Simulation summary

the surface reaction CCCC_ads → CCC_ads + C_ads over Ru(101̄5) was studied in RPBE//rev-vdW-DF2, where its activation barrier relative to the adsorbed reactant equals 1.07 eV. MoO₂Cl₂(ads) → MoOCl₂(ads) + O(ads) on Mo(110) at an O precoverage of 10.7 nm⁻² (surface cell area 1.12 nm²) was studied in optB88-vdW//rev-vdW-DF2 (remark: the same calculation in rev-vdW-DF2 missed its lab check on clean surfaces' barriers; the layer rearranges into a higher form than its reference, and a lower one may exist; an adsorbed state may be short-lived; it may split as it lands; the layer has a lower arrangement that the search missed; the barrier may be far too high, as the path may not begin at the reactant's lowest pose), where its activation barrier relative to the adsorbed reactant equals 0.56 eV.